First-principles data

Ca3Al2Ge3O12 in No. 5 was studied in G0W0@r²SCAN (with r²SCAN's spin-orbit coupling added), where its computed lowest direct G₀W₀ quasiparticle gap including SOC equals 6.36 eV and its computed minimum direct gap minus fundamental gap from G0W0 with spin-orbit coupling equals 0.15 eV. Within G0W0@r²SCAN (with r²SCAN's spin-orbit coupling added), ordered CdGe0.5Si0.5As2 in No. 82 is found to have a computed lowest direct G₀W₀ quasiparticle gap including SOC of 0.98 eV and a computed minimum direct gap minus fundamental gap from G0W0 with spin-orbit coupling of 0.00 eV. Within G0W0@r²SCAN, coesite (SiO2) in C2/c is found to have a computed lowest direct G₀W₀ quasiparticle gap including SOC of 9.75 eV and a computed minimum direct gap minus fundamental gap from G0W0 with spin-orbit coupling of 0.21 eV. Cs3AlBi2 in No. 14 was studied in G0W0@r²SCAN (with r²SCAN's spin-orbit coupling added), where its computed lowest direct G₀W₀ quasiparticle gap including SOC equals 1.35 eV and its computed minimum direct gap minus fundamental gap from G0W0 with spin-orbit coupling equals 0.07 eV.